DFT results

Q: What does DFT-HSE06 give for GeO$_6$Te$_2$(010) surface (space group #14) (film thickness 13.8 Å)?
A: The ionization energy is 7.67 eV.

Task: estimate the DFT-PBEsol result for Ge$_3$STe$_2$ (space group #8).
Answer: lowest zone-center optical phonon frequency (negative if imaginary) 52.09 1/cm

Q: What does DFT-PBEsol give for B$_2$Y (space group #65)?
A: The unit-cell edge length a is 3.272 Å, the b lattice parameter is 5.669 Å, the lattice parameter c is 3.825 Å, the ρ is 5.173 g/cm^3, the average nearest-neighbor distance ⟨d$_{NN}$⟩ is 2.155 Å and the mean bond length at the Y site for 12-fold coordination is 2.689 Å.
When B2Y (AlB2 type, P6/mmm) is measured, the density is 5.07 g/cm³ (calculated from lattice constants, X-ray density).

Q: What does revPBE+D3(BJ) give for the (010) surface of Si2GeN4 (space group P21/m) (7.4 Å film)?
A: The ionization energy is 5.52 eV.

Task: estimate the DFT-PBEsol result for the (0001) surface of Pt2Si3 (space group P63/mmc) (18.0 Å film).
Answer: density of states N(E) averaged over approximately E$_F$ ± 0.2 eV 0.315 states/eV per atom

Task: estimate the PBE+D3(BJ) result for a sheet of Pd3P2S8 (space group P-3m1) (1 layer).
Answer: conduction band minimum below the vacuum level 4.58 eV

Task: estimate the DFT-PBE result for BaH$_4$Sr(101) surface (space group #123) (film thickness 7.1 Å).
Answer: film thickness (nucleus to nucleus) 5.138 Å and minimum interatomic distance 2.490 Å

Task: estimate the DFT-PBE result for neutral antisite Ir on the Ni sublattice (site 3 of 3) in IrNi$_3$Si$_4$ (space group #6) (32-atom supercell, elemental reference states) (remark: doubtful: it includes the strain energy of another functional's geometry).
Answer: energy of formation -0.31 eV

Task: estimate the DFT-PBE result for the (110) surface of RuFe2Ni (space group P4/mmm) (4.2 Å film).
Answer: density of states N(E) averaged over approximately E$_F$ ± 0.2 eV 1.435 states/eV per atom, DOS spin polarization near E$_F$ 5.62 % and maximum site-projected spin moment 2.971 Bohr magnetons

Q: What does DFT-PBEsol give for the (11-20) surface of MgCdTe2 (space group R3m) (11.4 Å film)?
A: The ionization energy is 5.53 eV.

Task: estimate the DFT-PBEsol result for Mg$_2$O$_4$Sn(010) surface (space group #55) (film thickness 14.7 Å).
Answer: conduction band minimum below the vacuum level 3.74 eV

Q: What does PET-OMAD-S (machine-learned potential) give for Mo$_2$Si$_6$W (space group #21) (remark: without LO-TO splitting)?
A: The highest Γ-point phonon frequency is 409 1/cm.